Mo2 Se6 Ti1 in P3m1, strained +1.8% in shear between [1-100] and [11-20] | LDA (remark: doubtful: the average over energy may be far from the value at the Fermi level itself, and can even change the other way) | density of states within about 0.2 eV of the Fermi energy: 0.205 states/eV per atom
Ge2 Ni3 Ru3 Si2 in Cm | r²SCAN | density of states within about 0.2 eV of the Fermi energy: 0.659 states/eV per atom
HfIr5Al4 in P4/mmm, +1.5% uniaxial strain along [001] | PBEsol | density of states within about 0.2 eV of the Fermi energy: 0.217 states/eV per atom | strain energy: 2.449 meV atom⁻¹ | axial stress under uniaxial loading (tensile positive): 3.831 GPa
Nb1 Ru3 Ti1 W1 in P4mm | TM | density of states within about 0.2 eV of the Fermi energy: 0.929 states/eV per atom